Computed values

crystal & case & functional & remark & log10 k_fwd (k_fwd in s⁻¹, adsorbed reactant) at 400 °C \\
\hline
a-SiO2 (4.1 OH/nm²) & reaction O-H* + MoF6 → O-MoF5* + HF at a full inhibitor layer of butylphosphonic acid (bound by BuPO3H2 + OH* → PC4H10O3* + H2O; 3.4 per nm²), less one molecule per cell,, in-plane cell area 1.45 nm², pressure of the gas 10 Pa & transition-state theory on rev-vdW-DF2//r2SCAN+rVV10 & not checked against measurements; an unconfirmed saddle; one patch of a glass that a learned potential made; the slab has a lower form; with estimated vibrations & 2.6 \\